| Compound | Case | Functional | Remark | Result |
|---|---|---|---|---|
| the sixth intermediate in the aqueous cleavage of the Si-N bond of Si(NH2)3-NHSi(OH)3 (a cluster model of silicon nitride) by HF with H3O⁺ | 3 further explicit waters, etchant at 1 mol/L, its parts already together, associative path; at this point: adduct | ωB97M-V/SMD//B3LYP-D4 | - | Si-N Wiberg bond order (bond to the leaving group) 0.50; intrinsic atomic orbital charge on the central Si 1.79 e; intrinsic atomic orbital charge on the leaving N -0.96 e |
| third transition structure along the Si–N scission pathway for the aqueous reaction of NH₂O⁻ with silicon nitride modeled as a Si(NH₂)₃-NHSiH₃ cluster | 3 further explicit waters, etchant at 1 mol/L, associative path; at this point: Si-N breaks | ωB97M-V/SMD//B3LYP-D4 | - | Si-N Wiberg bond order (bond to the leaving group) 0.18; intrinsic atomic orbital charge on the central Si 1.75 e; intrinsic atomic orbital charge on the leaving N -1.00 e |
| first intermediate in the aqueous cleavage of the Si-N bond of Si(NH2)2F-NHSiH3 (a cluster model of silicon nitride) by F⁻ with NH4⁺ | 3 further explicit waters, etchant at 1 mol/L, its parts already together, associative path; at this point: adduct | ωB97M-V/SMD//B3LYP-D4 | - | Si-N Wiberg bond order (bond to the leaving group) 0.73; intrinsic atomic orbital charge on the central Si 1.83 e; intrinsic atomic orbital charge on the leaving N -1.19 e |
| the fifth intermediate in the aqueous cleavage of the Si-N bond of Si(NH2)2F-N(SiH3)2 (a cluster model of silicon nitride) by water (helped by H3PO4) | 3 further explicit waters, etchant at 1 mol/L, associative path; at this point: adduct | ωB97M-V/SMD//B3LYP-D4 | - | Si-N Wiberg bond order (bond to the leaving group) 0.60; intrinsic atomic orbital charge on the central Si 1.79 e; intrinsic atomic orbital charge on the leaving N -1.32 e |
| the second transition state in the aqueous cleavage of the Si-N bond of Si(NH2)2(OH)-NHSiH3 (a cluster model of silicon nitride) by HF with HCl | 3 further explicit waters, etchant at 1 mol/L, its parts already together, associative path; at this point: Si-O forms | ωB97M-V/SMD//B3LYP-D4 | the vibrations don't confirm a saddle | Si-N Wiberg bond order (bond to the leaving group) 0.74; intrinsic atomic orbital charge on the central Si 1.84 e; intrinsic atomic orbital charge on the leaving N -1.21 e; Si-O Wiberg bond order (forming bond) 0.10 |
| transition state 1 of the Si(OH)₃-N(SiH₃)₂ + NH₂O⁻ reaction in water (Si-N cleavage, silicon nitride cluster model) | 3 further explicit waters, etchant at 1 mol/L, associative path; at this point: Si-O forms | ωB97M-V/SMD//B3LYP-D4 | - | Si-N Wiberg bond order (bond to the leaving group) 0.69; intrinsic atomic orbital charge on the central Si 1.84 e; intrinsic atomic orbital charge on the leaving N -1.34 e; Si-O Wiberg bond order (forming bond) 0.18 |
| second transition structure in the reaction where the OH⁻ anion cleaves the Si–N bond of Si(NH₂)₃–NHSi(OH)₃ (a molecular model of silicon nitride) in water | 3 further explicit waters, etchant at 1 mol/L, associative path; at this point: 2 H transfers | ωB97M-V/SMD//B3LYP-D4 | - | Si-N Wiberg bond order (bond to the leaving group) 0.71; intrinsic atomic orbital charge on the central Si 1.71 e; intrinsic atomic orbital charge on the leaving N -1.20 e |
| third intermediate in the aqueous cleavage of the Si-N bond of Si(NH2)2-NH in the ring Si(NH2)2NH(SiH2NH)2 (a cluster model of silicon nitride) by HF with H3O⁺ | 3 further explicit waters, etchant at 1 mol/L, its parts already together, associative path; at this point: adduct | ωB97M-V/SMD//B3LYP-D4 | - | Si-N Wiberg bond order (bond to the leaving group) 0.61; intrinsic atomic orbital charge on the central Si 1.76 e; intrinsic atomic orbital charge on the leaving N -1.18 e |
| second TS in the aqueous Si-N bond-breaking reaction between H₃PO₄ and the Si(NH₂)₃-NHCH₃ cluster model of SiCN | 3 further explicit waters, etchant at 1 mol/L, associative path; at this point: H transfer | ωB97M-V/SMD//B3LYP-D4 | - | Si-N Wiberg bond order (bond to the leaving group) 0.48; intrinsic atomic orbital charge on the central Si 1.74 e; intrinsic atomic orbital charge on the leaving N -0.63 e |
| the second intermediate in the aqueous cleavage of the Si-N bond of Si(NHSiH3)2F-NHSiH3 (a cluster model of silicon nitride) by HF with acetic acid | 3 further explicit waters, etchant at 1 mol/L, its parts already together, associative path; at this point: adduct | ωB97M-V/SMD//B3LYP-D4 | - | Si-N Wiberg bond order (bond to the leaving group) 0.76; intrinsic atomic orbital charge on the central Si 1.83 e; intrinsic atomic orbital charge on the leaving N -1.16 e |
| the first intermediate in the aqueous cleavage of the Si-N bond of Si(NH2)2F-NHSiH3 (a cluster model of silicon nitride) by H2SO4 | 3 further explicit waters, etchant at 1 mol/L, its parts already together, associative path; at this point: adduct | ωB97M-V/SMD//B3LYP-D4 | - | Si-N Wiberg bond order (bond to the leaving group) 0.82; intrinsic atomic orbital charge on the central Si 1.83 e; intrinsic atomic orbital charge on the leaving N -1.18 e; Si-O Wiberg bond order (new bond) 0.42 |
| fourth transition state in the aqueous cleavage of the Si-N bond of Si(NH2)3-NHSiH3 (a cluster model of silicon nitride) by water (helped by H2SO4) | 3 further explicit waters, etchant at 1 mol/L, its parts already together, associative path; at this point: Si-O forms | ωB97M-V/SMD//B3LYP-D4 | - | Si-N Wiberg bond order (bond to the leaving group) 0.81; intrinsic atomic orbital charge on the central Si 1.76 e; intrinsic atomic orbital charge on the leaving N -1.19 e; Si-O Wiberg bond order (forming bond) 0.07 |
| the second transition state in the aqueous cleavage of the Si-N bond of Si(NH2)3-N(CH3)2 (a cluster model of SiCN) by F⁻ | 3 further explicit waters, etchant at 1 mol/L, associative path; at this point: H transfer | ωB97M-V/SMD//B3LYP-D4 | - | Si-N Wiberg bond order (bond to the leaving group) 0.50; intrinsic atomic orbital charge on the central Si 1.73 e; intrinsic atomic orbital charge on the leaving N -0.60 e |
| third transition state in the aqueous cleavage of the Si-N bond of Si(NH2)F2-NH2 (a cluster model of silicon nitride) by water | 3 further explicit waters, in pure water, associative path; at this point: 2 H transfers | ωB97M-V/SMD//B3LYP-D4 | - | Si-N Wiberg bond order (bond to the leaving group) 0.65; intrinsic atomic orbital charge on the central Si 1.88 e; intrinsic atomic orbital charge on the leaving N -0.97 e |
| third transition state in the aqueous cleavage of the Si-N bond of Si(NH2)F2-NHSiH3 (a cluster model of silicon nitride) by acid hydrolysis with H3O⁺ | 3 further explicit waters, etchant at 1 mol/L, associative path; at this point: 2 H transfers | ωB97M-V/SMD//B3LYP-D4 | - | Si-N Wiberg bond order (bond to the leaving group) 0.64; intrinsic atomic orbital charge on the central Si 1.94 e; intrinsic atomic orbital charge on the leaving N -1.08 e |
| fourth transition state in the aqueous cleavage of the Si-N bond of Si(NHSiH3)(OSiH3)(OH)-NHSiH3 (a cluster model of silicon oxynitride) by acid hydrolysis with H3O⁺ | 3 further explicit waters, etchant at 1 mol/L, associative path; at this point: Si-N breaks | ωB97M-V/SMD//B3LYP-D4 | - | Si-N Wiberg bond order (bond to the leaving group) 0.15; intrinsic atomic orbital charge on the central Si 1.88 e; intrinsic atomic orbital charge on the leaving N -0.99 e |
| aqueous Si(NH2)2-NH in the ring Si(NH2)2NH(SiH2NH)3 | starting structure, before any attack on the bond at the dash | ωB97M-V/SMD//B3LYP-D4 | - | Si-N Wiberg bond order (bond to the leaving group) 0.75; intrinsic atomic orbital charge on the central Si 1.73 e; intrinsic atomic orbital charge on the leaving N -1.20 e; HOMO energy -9.228 eV; LUMO energy (may be a diffuse state) 0.846 eV |
| the first intermediate in the aqueous cleavage of the Si-N bond of Si(NH2)3-NHBH2 (a cluster model of SiBN) by HF | 3 further explicit waters, etchant at 1 mol/L, associative path; at this point: adduct | ωB97M-V/SMD//B3LYP-D4 | - | Si-N Wiberg bond order (bond to the leaving group) 0.66; intrinsic atomic orbital charge on the central Si 1.78 e; intrinsic atomic orbital charge on the leaving N -0.93 e; Si-F Wiberg bond order (new bond) 0.48 |
| the third transition state in the aqueous cleavage of the Si-N bond of Si(NH2)2-NH in the ring Si(NH2)2NH(SiH2NH) (a cluster model of silicon nitride) by H3PO4 | 3 further explicit waters, etchant at 1 mol/L, associative path; at this point: Si-N breaks | ωB97M-V/SMD//B3LYP-D4 | - | Si-N Wiberg bond order (bond to the leaving group) 0.17; intrinsic atomic orbital charge on the central Si 1.78 e; intrinsic atomic orbital charge on the leaving N -1.01 e |
| fifth transition state in the aqueous cleavage of the Si-N bond of Si(NH2)2(OH)-NHSiH3 (a cluster model of silicon nitride) by HF with H3O⁺ | 3 further explicit waters, etchant at 1 mol/L, its parts already together, associative path; at this point: Si-N breaks | ωB97M-V/SMD//B3LYP-D4 | - | Si-N Wiberg bond order (bond to the leaving group) 0.07; intrinsic atomic orbital charge on the central Si 1.89 e; intrinsic atomic orbital charge on the leaving N -1.02 e |
| the sixth intermediate in the aqueous cleavage of the Si-N bond of Si(NHSiH3)2(OH)-NHSiH3 (a cluster model of silicon nitride) by HF with H3PO4 | 3 further explicit waters, etchant at 1 mol/L, its parts already together, associative path; at this point: adduct | ωB97M-V/SMD//B3LYP-D4 | - | Si-N Wiberg bond order (bond to the leaving group) 0.44; intrinsic atomic orbital charge on the central Si 1.81 e; intrinsic atomic orbital charge on the leaving N -0.93 e; Si-F Wiberg bond order (new bond) 0.48 |
| second transition state in the aqueous cleavage of the Si-N bond of Si(NHSiH3)(OSiH3)(OH)-NHSiH3 (a cluster model of silicon oxynitride) by HF with H3O⁺ | 3 further explicit waters, etchant at 1 mol/L, its parts already together, associative path; at this point: H transfer | ωB97M-V/SMD//B3LYP-D4 | - | Si-N Wiberg bond order (bond to the leaving group) 0.63; intrinsic atomic orbital charge on the central Si 1.86 e; intrinsic atomic orbital charge on the leaving N -1.06 e |
| transition state 1 of the Si(NH₂)₃-NHSiH₃ + H₂F₃⁻ reaction in water (Si-N cleavage, silicon nitride cluster model) | 3 further explicit waters, etchant at 1 mol/L, associative path; at this point: Si-F forms | ωB97M-V/SMD//B3LYP-D4 | - | Si-N Wiberg bond order (bond to the leaving group) 0.82; intrinsic atomic orbital charge on the central Si 1.75 e; intrinsic atomic orbital charge on the leaving N -1.17 e; Si-F Wiberg bond order (forming bond) 0.16 |
| sixth intermediate in the aqueous cleavage of the Si-N bond of Si(NH2)2(OH)-NHSiH3 (a cluster model of silicon nitride) by HF | 3 further explicit waters, etchant at 1 mol/L, associative path; at this point: adduct | ωB97M-V/SMD//B3LYP-D4 | - | Si-N Wiberg bond order (bond to the leaving group) 0.34; intrinsic atomic orbital charge on the central Si 1.80 e; intrinsic atomic orbital charge on the leaving N -0.93 e; Si-F Wiberg bond order (new bond) 0.47 |